Simulation summary

Compound, Space group, Case, Theory, Remark, Result, expt.
AlB2-type ZrB2, "P6/mmm, no. 191", -, HSEsol, -, enthalpy of formation -1.15 eV atom⁻¹, formation enthalpy = -322.59 kJ/mol (298 K)
orthorhombic Cs2MgGe3Se8, "P2_12_12_1, no. 19", geometry: r2SCAN-rVV10, B3LYP, it relaxed far from the starting structure, calculated minimum direct energy gap 2.80 eV, band gap = 2.04 eV (orthorhombic)